Relaxed structures from a DFT study of a free-standing (201) film of 3 cation layers cut from antipolar orthorhombic (Pbca) Hf0.5Zr0.5O2; indexed on a 10.0 × 5.2 × 5.1 Å cell, Hf and Zr in alternate planes, bare

They can include metastable forms, forms that only their symmetry keeps from distorting, and reference structures, such as a clean host or a free molecule. Many lattices were held, and may come from another functional. Learned potentials proposed many of the starting structures, and made any amorphous part.

A film (6 Hf, 24 O and 6 Zr atoms), relaxed in r2SCAN+rVV10:
36
Lattice="5.2385 0 0 0 14.248 0 0 0 19.1" pbc="T T F"
O 2.626 5.31 6.999
O 2.456 12.335 7.045
O 4.438 2.595 7.253
O 3.915 9.162 7.268
O 1.694 1.568 7.371
O 1.373 8.781 7.605
Zr 2.801 3.51 7.827
Hf 2.75 7.154 7.841
Zr 2.585 10.511 7.836
Hf 2.795 14.141 7.826
O 4.733 13.883 8.281
O 4.657 6.895 8.41
Zr 0.145 1.732 8.784
Zr 5.092 9.005 8.999
O 3.312 1.598 9.278
O 1.302 3.485 9.447
O 1.916 6.249 9.395
O 1.266 10.792 9.439
O 3.988 11.009 9.386
O 3.937 4.197 9.472
O 1.927 13.742 9.542
O 3.072 8.545 9.62
Hf 5.202 5.767 10.029
Hf 0.096 12.703 10.077
O 5.162 0.617 10.714
O 0.375 7.9 10.659
Zr 3.181 0.644 11.014
Hf 2.542 4.162 10.997
Hf 2.589 11.018 11.077
Zr 2.325 7.547 11.206
O 3.695 12.782 11.303
O 3.67 5.943 11.397
O 1.134 5.383 11.662
O 1.087 12.092 11.661
O 2.799 2.398 11.89
O 2.612 9.338 12.101

A film (6 Hf, 24 O and 6 Zr atoms), relaxed in r2SCAN+rVV10:
36
Lattice="5.2385 0 0 0 14.248 0 0 0 19.4" pbc="T T F"
O 2.549 12.592 7.018
O 2.559 5.313 7.056
O 3.909 9.054 7.461
O 3.725 1.943 7.667
Zr 2.729 10.693 7.845
Hf 2.594 0.141 7.879
Zr 2.507 3.581 7.943
O 1.472 8.871 7.892
O 1.229 1.727 7.967
Hf 2.87 7.223 8.018
O 4.787 6.736 8.421
O 4.51 11.254 8.599
Zr 5.148 9.131 9.217
O 3.974 0.014 9.409
O 3.991 3.998 9.359
O 1.487 13.648 9.357
Zr 5.02 1.985 9.525
O 1.223 3.745 9.624
O 2.181 6.066 9.556
O 1.78 10.838 9.698
O 3.291 8.329 9.853
Hf 0.169 5.731 10.025
Hf 0.011 12.375 10.238
O 0.585 7.736 10.667
O 4.626 10.488 10.925
Zr 2.472 0.109 11.038
Hf 2.718 4.169 11.03
O 0.762 1.208 11.052
O 3.319 2.138 11.073
Zr 2.433 7.391 11.405
O 3.938 5.728 11.464
Hf 2.728 10.898 11.49
O 3.796 12.802 11.566
O 1.381 12.538 11.733
O 1.384 5.392 11.839
O 2.451 9.162 12.382

A film (6 Hf, 24 O and 6 Zr atoms), relaxed in r2SCAN+rVV10:
36
Lattice="5.2385 0 0 0 14.248 0 0 0 19.4" pbc="T T F"
O 2.791 12.636 7.019
O 3.852 2.056 7.551
O 3.85 9.179 7.662
O 1.448 8.91 7.811
O 1.315 1.742 7.942
Zr 2.522 10.875 7.872
Hf 2.824 0.12 8.049
Zr 2.545 3.328 8.319
O 1.894 5.404 8.342
O 4.456 6.302 8.379
Hf 2.755 7.387 8.398
O 0.62 11.261 8.443
O 4.637 13.968 8.807
Zr 0 9.337 9.141
Zr 5.106 1.749 9.436
O 1.913 13.439 9.561
O 3.477 10.936 9.694
O 3.063 1.435 9.848
O 4.045 3.77 9.754
Hf 0.251 5.509 9.865
O 1.286 3.528 10.025
O 1.248 7.463 9.997
O 3.709 8.118 10.057
Hf 0.116 12.558 10.186
O 0.76 10.511 10.765
O 0.467 0.812 11.066
Zr 2.398 0.285 11.432
Hf 2.764 3.954 11.406
O 4.023 5.759 11.417
Hf 2.542 11.071 11.522
O 3.799 12.827 11.515
Zr 2.649 7.372 11.561
O 1.516 5.543 11.715
O 1.345 12.679 11.927
O 2.74 2.242 12.331
O 2.717 9.21 12.381
